Calculated properties

Crystal, System, Functional, Remark, Result
H_O (one H on an O site) in amorphous In-Ga-Zn oxide with In:Ga:Zn = 2:1:3, "H attached to both Ga (1.55 Å) and Zn (1.98 Å), 2.41 Å from the closest O, charge state q = 0", DFT-r2SCAN, a learned potential made the glass, Bader charge of H -0.41 e
"2×1-reconstructed Si(001), otherwise H-terminated", "reaction SiHCl3(g) → SiHCl2* + Cl* (dissociative adsorption; SiHCl2 goes to the Sn atom and Cl to the Si atom) at the two atoms of one dimer (bare Si and bare Sn), slab model with a 2.36 nm² lateral cell", r²SCAN+rVV10, this method missed its lab check on barriers, activation barrier (from the adsorbed state) 0.43 eV; transition-state energy (relative to the separated reactants) 0.03 eV; reverse barrier 1.89 eV; overall barrier (largest rise from any state to a later one) 0.43 eV
P21/c monoclinic phase of Hf0.5Zr0.5O2 with Co dopants at 3.12% of cation sites and charge-neutralizing O vacancies at 1.56% of sites, "zero stress, one Zr16Hf15CoO63 special quasirandom structure (SQS)", r²SCAN+rVV10, not checked against measurements, computed band gap (counting any defect levels) 2.22 eV
otherwise H-covered 4H-SiC(000-1) with bilayer steps, "reaction SiH2(g) → SiH2* (addition to dangling bonds; the Si atom bridges the two sites) at an atom of a step's edge and the lower terrace's nearest (bare Si and bare C), 2.62 nm² cell", r²SCAN+rVV10, not checked against measurements; a structure isn't fully relaxed, reaction energy (from the separated reactants to the product) -5.33 eV